DFT results

W3Cr3C2N4 (P3m1), on the lattice of Nb3Cr3C2N4 | HSE12s | largest spin moment on one atom 2.753 μB